DFT results

[rev-vdW-DF2] SiClN(C(CH₃)(NCH₃))(CH₃) adsorbate on Si-terminated CoSi₂(111): minimum adsorbate–surface N–Si distance = 1.91 Å, minimum adsorbate–surface Si–Co distance = 2.18 Å, d_min(Si_ads-Si_surf) = 2.31 Å, maximum C-N bond length within the adsorbate = 1.47 Å, C–C bond length in the adsorbate = 1.50 Å, internal N-Si bond length of the adsorbate = 1.82 Å
[rev-vdW-DF2] NH adsorbed on Ni-terminated δ-Ni₂Si(100) (axes b < a < c): minimum adsorbate–surface N–Si distance = 1.75 Å, minimum adsorbate–surface N–Ni distance = 1.90 Å, internal N-H bond length of the adsorbate = 1.02 Å
[r2SCAN+rVV10] SiMe3(NMe2) adsorbed on bare β-Si3N4(0001), molecular adsorption, coverage 0.67 nm⁻² (remark: the surface is metastable, as it has a lower form; at best metastable, as a reacted form is lower in r2SCAN+rVV10): shortest N-Si bond length between adsorbate and surface = 1.91 Å, largest adsorption-induced change in Si-N bond length = 0.166 Å, largest adsorption-induced change in C-N bond length = 0.061 Å, largest adsorption-induced change in C-H bond length = -0.016 Å
[rev-vdW-DF2] SiI₂N(CH₃)₂/TaSi₂(101̄2) (Si-terminated): minimum adsorbate–surface N–Si distance = 1.94 Å, minimum adsorbate–surface Si–Ta distance = 2.61 Å, d_min(Si_ads-Si_surf) = 2.67 Å, internal C-N bond length of the adsorbate = 1.49 Å, internal N-Si bond length of the adsorbate = 1.96 Å, maximum Si-I bond length within the adsorbate = 2.54 Å
[rev-vdW-DF2] HfCp(NMe2)3 adsorbed on bare NiSi(010), in the setting Pnma, whose b is the shortest axis, molecular adsorption, coverage 0.44 nm⁻² (remark: the thin slab distorts; the surface is metastable, as it has a lower form): shortest N-Si bond length between adsorbate and surface = 1.95 Å
[rev-vdW-DF2] SiH₃N(CH₃)₂ on CsCl-structured RuSi(110), mixed Ru/Si termination: minimum adsorbate–surface N–Si distance = 2.09 Å, minimum adsorbate–surface Si–Ru distance = 2.38 Å, d_min(Si_ads-Si_surf) = 2.65 Å, minimum adsorbate–surface H–Ru distance = 1.69 Å, internal C-N bond length of the adsorbate = 1.48 Å, internal N-Si bond length of the adsorbate = 1.85 Å
[rev-vdW-DF2] SiN(CH₃)₂/Mo₃Si(110) (Si-terminated): minimum adsorbate–surface N–Si distance = 1.94 Å, d_min(Si_ads-Si_surf) = 2.41 Å, minimum adsorbate–surface Si–Mo distance = 2.53 Å, maximum C-N bond length within the adsorbate = 1.48 Å, internal N-Si bond length of the adsorbate = 2.00 Å
[rev-vdW-DF2] CH₃NH/NbSi₂(101̄2) (Si-terminated): minimum adsorbate–surface N–Si distance = 1.81 Å, minimum adsorbate–surface N–Nb distance = 2.31 Å, internal C-H bond length of the adsorbate = 1.10 Å, internal C-N bond length of the adsorbate = 1.48 Å, internal N-H bond length of the adsorbate = 1.03 Å
[r2SCAN+rVV10] atomic N adsorbed on Si(100)-(2×1), with one Cl on each dimer atom, coverage 0.85 per nm² (remark: the gap nearly closes, so it's sensitive to the cell and method; a bond of the surface opens): shortest N-Si bond length between adsorbate and surface = 1.65 Å
[rev-vdW-DF2] NH on bare C54-phase TiSi₂(001), molecular adsorption, coverage 0.64 nm⁻² (remark: may include a relaxation of the slab itself; the thin slab distorts; the surface is metastable, as it has a lower form): shortest N-Si bond length between adsorbate and surface = 1.84 Å